PBEsol+D3(BJ) run on AgBO2 (silver metaborate) [C2/c] (remark: doubtful: it includes the strain energy of another functional's geometry) finished: formation energy from the elements = -1.46 eV atom⁻¹
r2SCAN+SOC run on CuInSn2 [P4/mmm] finished: volume = 22.8 A^3/atom
r2SCAN+SOC run on Ti3AsSe3 [P63/m], (11-20) surface, 9.8 Å film (remark: doubtful: it includes the strain energy of another functional's geometry) finished: surface energy γ = 0.98 J/m2
HSE06 hybrid DFT run on HfZrCS [P-6m2], v(S)^{0} (next to 6 Zr), supercell size: 32 atoms finished: density of states N(E) averaged over approximately E_F ± 0.4 eV = 0.213 states/eV per atom
r2SCAN meta-GGA run on Sr4As3PF4 [Cm] finished: formation energy from the elements = -2.57 eV atom⁻¹
r2SCAN meta-GGA run on Sr2TiPbO6 [P21/c], v(O)^{0} (site 1 of 3), supercell size: 40 atoms finished: maximum host-atom displacement = 0.527 angstrom
HISS run on SrAg4Ge2 [Cmmm], (100) surface, 4.4 Å film finished: work function Φ = 3.47 eV
r2SCAN meta-GGA run on Zn7S6Se [R3m], v(S)^{0} (site 3 of 6), supercell size: 42 atoms finished: mean radial displacement of the defect's first coordination shell (positive outward) = -0.263 angstrom, maximum host-atom displacement = 0.561 angstrom
r2SCAN-L run on 1T-vanadium(IV) sulfide, Fe(V), 25% Fe doping (remark: doubtful) finished: density of states N(E) averaged over approximately E_F ± 0.4 eV = 0.407 states/eV per atom, spin polarisation near the Fermi level = 54.64 %, M_tot per cell = 1.016 μ_B, highest spin magnetic moment among all atomic sites = 0.756 μ_B
HSE06 hybrid DFT run on Nb2W5Mo5 [C2/m], v(W)^{0} (next to 6 Mo and 2 W), 36-atom simulation cell, with respect to the elemental phases (remark: doubtful: it includes the strain energy of another functional's geometry) finished: formation energy = 4.97 eV
DFT (PBEsol) run on Y2Zn5Si [P21/m] finished: density of states N(E) averaged over approximately E_F ± 0.4 eV = 0.364 states/eV per atom
MACE-MPA-0 (machine-learned potential) run on Pt6Al3In5Si [R3] finished: G_VRH = 29.20 GPa, E_VRH = 80.29 GPa, highest Gamma-point phonon wavenumber of the calculated cell = 292.2 cm^-1, ΔE_mix vs. R-3 Pt6In8Si and R-3 Pt6Al8Si = 71.19 meV/atom, Voigt-Reuss-Hill Poisson ratio ν_VRH = 0.375, longitudinal acoustic velocity (polycrystalline average) = 3.642 km s⁻¹
HSE06 hybrid DFT run on Rb2PtTe2(100) surface [Immm], 4.0 Å thick layer finished: E_vac − E_CBM = 3.62 eV
DFT-LDA run on α′-aluminum trihydride, Zn(Al) (site 1 of 2), sublattice concentration 1/18 (remark: doubtful: it includes the strain energy of another functional's geometry) finished: substitution energy = 2.67 eV
r2SCAN+rVV10 run on Mg2C3 [Pnnm], Mn substituting for Mg, 1 in 16 finished: M_tot per cell = 5 μ_B, highest spin magnetic moment among all atomic sites = 4.022 μ_B
HSE06 hybrid DFT run on Ni4CuAl3(110) surface [P4/mmm], 10.2 Å thick layer finished: calculated electronic band gap = 0.00 eV